At the PBEsol level, Mn₂MoNi₂Pt₂W (space group Fmmm, orthorhombic) (remark: doubtful) shows a mixing energy relative to MnMoPtNi and MnWPtNi in the Pmmm structure of -0.370 meV/atom.